First-principles data

[DFT (r2SCAN)] K2Ca2AsP in No. 115: mass density = 2.298 g cm⁻³, average nearest-neighbor distance ⟨dNN⟩ = 3.130 Å, cell length a = 5.130 Å, c-axis lattice parameter = 7.258 Å, average distance from the Ca site to its 10 nearest neighbors = 3.433 Å
[DFT (r2SCAN)] hexagonal WC in No. 187, biaxially strained by +3% in the (11-20) plane (remark: without LO-TO splitting): maximum zone-center phonon frequency (no LO-TO splitting) = 585 cm^-1